When Ga4Se3S (Pm) is calculated with vdW-DF-cx, the mass per unit volume is 4.79 g/cm3 and the energy above the lowest-energy combination of other phases is 5 meV atom⁻¹.

When tetragonal NaMgP (P4/nmm, No. 129) is calculated with r2SCAN+rVV10, the mass per unit volume is 2.06 g/cm3, the energy above the lowest-energy combination of other phases is -102 meV atom⁻¹ and the E_coh is 2.92 eV atom⁻¹.